Calculated properties

According to r2SCAN meta-GGA, a B-for-Si substitution (site 2 of 4) in Ge2Si (Pm, #6) (1-in-8 replacement) has a ΔE_sub of 0.83 eV.
According to PET-OMat-S (machine-learned potential), a Bi-for-Ge substitution in GeSi5 (P-3m1, #164) (1-in-8 replacement) has a ΔE_sub of 1.64 eV.